First-principles data

Mn₅CuO₁₂ in C2/m by r2SCAN+U+rVV10 -> hole mass within layers 5.1 m_e, hole density of states mass 6.6 m_e, effective density of valence states at 300 K 4.2e+20 per cm³, distance to the next valence band of its spin 0.35 eV, distance to the valence top of the other spin 0.16 eV
C₁₂H₂₄Cl₂N₄NiO₁₈Sr₂ in P1̄ by r2SCAN+U+rVV10 -> hole mass within layers 9.7 m_e, hole density of states mass 6.5 m_e, effective density of valence states at 300 K 4.2e+20 per cm³, distance to the next valence band of its spin 0.39 eV, distance to the valence top of the other spin 0.43 eV